Simulation summary

HSE06+D3(BJ) run on tantalum oxytriiodide (TaOI3) (space group C2/m) finished: calculated E_gap = 1.78 eV
PET-OMAD-S (machine-learned potential) run on SrCa3Au2Sb2 (space group P-4m2) finished: incompressibility = 47 GPa
PBEsol run on TiMo2SiC4 (space group P3m1) finished: DOS within ~0.2 eV of EF = 0.541 states/eV per atom
r2SCAN run on SiGeO4 (space group P1), +1% biaxial strain in the (100) plane finished: longest Ge bond length in the first coordination shell = 1.744 Å, out-of-plane strain normal to (100) = -0.195 %
r2SCAN0 run on Cs2RbTlCl4 (space group I4/mmm), uniaxial strain ∥ [001]: -1% finished: calculated E_gap = 5.94 eV
PBEsol run on Li4BaAs2 (space group R-3m) finished: calculated E_gap = 0.58 eV
PET-OMAD-S (machine-learned potential) run on Y2SnS (space group R-3m), on the lattice of Y2GeS (remark: without LO-TO splitting) finished: maximum zone-center phonon frequency (no LO-TO splitting) = 298 cm^-1
PBEsol run on Mo2C (space group P-31m) finished: lowest optical phonon frequency at Γ (imaginary shown as negative) = 131.7 cm^-1
r2SCAN run on BaIn2P2 (space group R-3m) finished: incompressibility = 53 GPa
r2SCAN run on ScS2 (space group C2/m) finished: static εr = 13.7
HSE06+D3(BJ) run on SbS2 (space group C2/m) finished: lowest optical phonon frequency at Γ (imaginary shown as negative) = 45.79 cm^-1
MACE-MPA-0 (machine-learned potential) run on La2Ni4ZnGe3 (space group P-4m2) finished: G_VRH = 37.00 GPa, E_Hill = 97.81 GPa, C11 = 150.4 GPa, C12 = 41.98 GPa, C13 = 77.27 GPa, C33 = 132.3 GPa
PBEsol+DMFT run on Ru3Pt (space group Pm-3m) finished: max. long-lived d moment (PM state) = 0.145 μB, highest instantaneous on-site magnetic moment of the d electrons = 1.594 μB, ratio of the quasiparticle effective mass to the band mass = 1.218
rVV10 run on In2SnCl2Br2 (space group C2/m) finished: incompressibility = 23 GPa
PBEsol run on Sr2Hg2PAs (space group P-6m2) finished: lowest optical phonon frequency at Γ (imaginary shown as negative) = 28.55 cm^-1
r2SCAN+rVV10 run on Cr3N2 (space group R-3m) finished: DOS within ~0.2 eV of EF = 0.694 states/eV per atom